Simulation summary

RPBE//rev-vdW-DF2 run on formation of C* and O* from CO* on Ir(111) already covered by 3.9 CO per nm², simulation cell of 1.03 nm² in the surface plane (remark: not checked against measurements) finished: ΔE of reaction with adsorbates at infinite separation = 1.59 eV
rev-vdW-DF2 with spin-orbit coupling run on antiparallel bilayer of GaSe-type AlSe on HfSe2 in AbC AccA stacking, atomic planes listed from the bottom, A/B/C for anions, layers strained to share one in-plane unit cell (remark: not checked against measurements) finished: VB edge position at Γ relative to E_vac on the upper side = -5.433 eV, contribution of layer 1 from the bottom to the valence band maximum = 100 %, contribution of layer 2 from the bottom to the valence band maximum = 0.00 %, CBM at M vs. vacuum (top surface) = -5.096 eV, CBM weight on layer 1 from the bottom = 99 %, CBM weight on layer 2 from the bottom = 1 %
LAK ΔSCF on r2SCAN geometries run on amorphous indium gallium zinc oxide with an atomic ratio of In:Ga:Zn = 1:4:1, O atom (neighbours Ga at 1.80 Å (which has 4 O), Zn at 1.89 Å (4 O), Zn at 1.95 Å (3 O); 2.41 Å from the defect) at an O vacancy holding one H (charge +1; as H on metal; the missing O was bonded to 1 In, 1 Ga and 1 Zn; nearest metals Ga at 2.1 Å, Zn at 2.1 Å, In at 2.7 Å, Ga at 2.7 Å and Zn at 3.1 Å) (remark: not checked against measurements; a learned potential made the glass; without the cell's charged background, about 0.2 eV higher per unit of positive charge) finished: ΔBE(O 1s) relative to the O mean in the defect-free film = -0.47 eV
ωB97M-V/SMD//B3LYP-D4 run on transition state 2 of the aqueous-phase Si(OH)2F-OSiH3 + HF reaction (Si–O scission, cluster model of SiO2), 2 further explicit waters, etchant at 1 mol/L, associative path; at this point: H transfer finished: Wiberg bond index (WBI) for the Si-O bond to the departing group = 0.45, q_IAO(central Si) = 1.97 e, partial charge on the leaving oxygen from intrinsic atomic orbital analysis = -0.92 e
PBEsol run on Ru(0001), with a quarter layer of O in hcp hollows (2×2), band of the skeletal bend at N bonded to two C and Ti (mixed with the skeletal bend at Ti bonded to three N, two O and three Ru; 2 modes per cell) at the reacting site after the step Ti(NMe2)4 → Ti(NMe2)3* + NMe2*, 1.0 nm² cell (remark: such values missed their lab check in r2SCAN+rVV10; the product may have lower forms) finished: ω_harm (intensity-weighted mean) = 346 cm^-1
HSE06-D3//r2SCAN+rVV10 run on SiH3(NiPr2) on unpassivated Cu2O(111), adsorbed without dissociation, 0.81/nm² (remark: not checked against measurements; at best metastable, as a reacted form is lower in r2SCAN+rVV10) finished: adsorption energy, negative when adsorption is favourable = -1.58 eV
r2SCAN+rVV10 run on OH-terminated α-cristobalite SiO2(101) with 4.9 single Si-OH groups per nm², band of the skeletal bend at Mo bonded to five C and O (mixed with the skeletal bend at C bonded to Mo and O; 2 modes per cell) at the reacting site after the step Mo(CO)6 → Mo(CO)5* + CO, lateral cell size 1.6 nm² (remark: such values missed their lab check in r2SCAN+rVV10; the product may have lower forms) finished: ω_harm (intensity-weighted mean) = 639 cm^-1, harmonic band position after H → D exchange = 639 cm^-1
rev-vdW-DF2 run on reaction SiH3Cl* → SiH3* + Cl* on Si-terminated CoSi2(111) precovered with 2.7 Me-amd per nm², 1.49 nm² cell, Me-amd: N,N'-dimethylacetamidinate (remark: the layer has a lower arrangement that the search missed; the saddle is mainly another motion than the bond's breaking) finished: Si-Cl bond length in the transition state (breaking bond) = 3.16 Å, transition-state imaginary-mode wavenumber with immobile slab atoms, sign dropped = 73 cm^-1, net Bader charge on the adsorbate in the activated complex = -0.66 e, change in forward activation energy on including zero-point energy = -0.02 eV
RPBE//rev-vdW-DF2 run on reaction Ni(iPr-amd)2* → Ni(CH3CH(CH3)NC(CH2)NCH(CH3)CH3)(iPr-amd)* + H* on Ni/Si-terminated NiSi(111) precovered with 3.9 Cl per nm², 1.54 nm² cell, iPr-amd: N,N'-diisopropylacetamidinate (remark: the saddle has no imaginary mode on a rigid slab; the surface itself rearranges; the layer rearranges into a higher form than its reference, and a lower one may exist; the search may have missed a lower arrangement of the layer) finished: ETS relative to the gas-phase reactant = 3.64 eV
rev-vdW-DF2 run on amorphous InGaZnO4 with 6.9 OH per nm², band of the O-H stretch of weakly hydrogen-bonded OH bonded to In and Zn (one mode per cell) at the reacting site after the step O-H* + O-SiH2(NEt2)* → (O)2SiH2* + HNEt2 (earlier: SiH2(NEt2)2 binds at O-H and loses NEt2 as HNEt2), 1.2 nm² cell (remark: not checked against measurements; one small patch, and a learned potential made the glass; the product may have lower forms) finished: IR band intensity per simulation cell (electric field along the surface normal) = 6.7 km/mol
r²SCAN run on added Zn atom in a-Zn2SiO4, charge state 0, ground-state site in each structural model, averaged over models (remark: this method missed its lab check; a learned potential made the glass; charge or spin leaves the guest in some cells) finished: nearest-neighbour distance from Zn = 1.96 Å
r2SCAN+rVV10 run on lone Co adatom on the Ga-alloyed Al(111) surface, with Ga in 25% of top-layer sites (remark: this method missed its lab check on metal adatoms; functionals disagree on its spin; the added element's arrangement is assumed; one such structure, met by chance) finished: E_ads relative to the isolated atom, incorporated or surface-restructured configuration = -5.035 eV
r²SCAN run on amorphous indium gallium zinc oxide with an atomic ratio of In:Ga:Zn = 3:1:1, O atom (bonded to 3 In; to 4 In without the defect; 3.42 Å from the defect) at an O vacancy (charge +2; the missing O was bonded to 4 In; nearest metals In at 2.2 Å, In at 2.6 Å, In at 2.7 Å, In at 3.1 Å and In at 3.6 Å) (remark: not checked against measurements; a learned potential made the glass; without the cell's charged background, about 0.2 eV higher per unit of positive charge; with the core hole its sign may differ) finished: initial-state O 1s core-level shift (CLS) from the mean O binding energy in the defect-free film = -0.52 eV, defect-induced initial-state shift in the O 1s binding energy of the same atom = -0.40 eV
transition-state theory with Eckart tunneling on PBE0-D3(BJ)//ωB97X-D3(BJ) run on gas-phase ligand exchange NiCp(NO) + AlCl3 → NiCl(NO) + AlCpCl2 (remark: not checked against measurements; in ωB97M-V at 300 °C it's limited by the products' separation, so only an upper bound; spin-contaminated; one step's saddle wasn't found in DFT; overstated, as the saddle lies below the reactants) finished: log₁₀ of the rate coefficient in cm³ molecule⁻¹ s⁻¹ at 100 °C in the high-pressure limit = -19.9, log₁₀ of the rate coefficient in cm³ molecule⁻¹ s⁻¹ at 200 °C in the high-pressure limit = -17.4, log₁₀ of the rate coefficient in cm³ molecule⁻¹ s⁻¹ at 300 °C in the high-pressure limit = -15.8, log₁₀ of the rate coefficient in cm³ molecule⁻¹ s⁻¹ at 400 °C in the high-pressure limit = -14.6
r2SCAN + one-dimensional multiphonon theory with HSE06 coupling run on 4H-SiC (P63mc), As on Si's site next to a vacancy of Si, on the hexagonal site of Si and the quasi-cubic site of Si, net spin 3 μB at charge 0 and 2 μB at charge -1, in a metastable form at charge -1 (remark: the same atoms are lower as another defect; the spin is unsure; from an extrapolated curve; other routes probably dominate; such values missed their lab check badly, and real capture can be far faster) finished: direct MPE electron capture cross section at 300 K (initial charge 0) = 2.6e-20 cm²
r2SCAN on HSE06 geometries run on indium monophosphide, vacancy–H defect pair (V_{In}–H_{i}), charge -1, spin 1/2, about Cs symmetry, nucleus: P with 4 In at 2.56 to 2.57 Å, 4.06 Å from the atom with the most spin, mean of 2 alike finished: local spin population from Voronoi analysis = 0.046 electrons